Crystal & Symmetry & Theory & Theoretical band gap Eg [eV] \\
\hline
TaNb2Mo & #71 & HSE12s & 0.00 \\